Crystal  Space group  Functional  Remark  Result
B$_{2}$NP  Pmn2$_{1}$  r2SCAN+D4  -  directionally averaged hole effective mass (harmonic mean) 0.349 mₑ
AlGaNb$_{2}$O$_{8}$  Cm  r2SCAN  doubtful  directionally averaged hole effective mass (harmonic mean) 2.610 mₑ
AcAgOSe  P4/nmm  r2SCAN  -  directionally averaged hole effective mass (harmonic mean) 0.478 mₑ
MgCdZn$_{2}$Te$_{4}$  Amm2  PBEsol  -  directionally averaged hole effective mass (harmonic mean) 0.216 mₑ; modulus of rigidity (Hill average) 17.09 GPa; VRH Young's modulus 45.37 GPa; ν (Hill average) 0.328; v$_{L}$ (polycrystal) 3.562 km/s